First-principles data

Si dangling bond with two Si and one O back bonds near the Si(001)/HfSiO₄ interface, 0.7 Å into the Si from interface 1, the upper (001) face of Si against HfSiO4, total charge 0, reaction: Si• + H2 → Si-H + H by r2SCAN+rVV10 (remark: one path at one site in one model; the released atom ends up bonded, not free; the same calculation in HSE06 missed its lab check) → initial-state energy on the reaction path, measured from the bare neutral dangling bond and isolated H₂ 0.03 eV, energy of the transition state with respect to the neutral dangling bond plus free H₂ 0.67 eV, ΔE of reaction, isolated reactants to isolated products 1.08 eV
trivalent silicon defect bonded to three oxygen atoms near the SiO₂/Si(001) interface in model 4, 3.3 Å into the amorphous SiO2 from interface 1, total charge 0, reaction: Si• + H2 → Si-H + H by RPBE (remark: one path at one site in one model; the same calculation in HSE06 missed its lab check) → initial-state energy on the reaction path, measured from the bare neutral dangling bond and isolated H₂ 0.31 eV, energy of the transition state with respect to the neutral dangling bond plus free H₂ 0.93 eV, ΔE of reaction, isolated reactants to isolated products 0.55 eV
C dangling bond back-bonded to three Si atoms near the SiO₂/4H-SiC(112̄0) interface, 0.8 Å into the 4H-SiC from interface 1, total charge 0, reaction: C• + H2 → C-H + H by RPBE (remark: one path at one site in one model; the same calculation in HSE06 missed its lab check) → initial-state energy on the reaction path, measured from the bare neutral dangling bond and isolated H₂ 0.57 eV, energy of the transition state with respect to the neutral dangling bond plus free H₂ 0.89 eV, energy of the final state with respect to the neutral dangling bond plus free H₂ 0.54 eV, ΔE of reaction, isolated reactants to isolated products 0.34 eV
(Ga2Al)≡N• dangling bond near the Si₃N₄/polar Al₀.₂₅Ga₀.₇₅N interfaces, 1.0 Å into the Al0.25Ga0.75N from interface 2, the N face, (000-1), of Al0.25Ga0.75N against Si3N4, total charge 0, reaction: N• + H2 → N-H + H by r²SCAN (remark: one path at one site in one model; the bonds that change differ from those named; the released atom ends up bonded, not free; an end point may not be fully relaxed; the path dips below its start; not checked against measurements) → initial-state energy on the reaction path, measured from the bare neutral dangling bond and isolated H₂ 0.50 eV